First-principles data

Crystal, Space group, Case, Method, Remark, Isotropic ⁵⁷Fe hyperfine coupling constant A_iso [MHz], Iron-57 axial hyperfine constant (A∥ − A_iso)/2 [MHz]
wurtzite GaN, P63mc, "Fe on Ga's site, charge 0, spin 5/2, about C3v symmetry, nucleus: Fe with 4 N at 1.96 to 1.97 Å, part of the defect and with the most spin", HSE, "transition-metal guests' couplings missed their lab check; the orbital term is left out, and may be large", -15.5, 0.04